Computed values

r2SCAN meta-GGA run on ScYAl2As4 (space group I4/mmm) finished: volume = 21 Å³/atom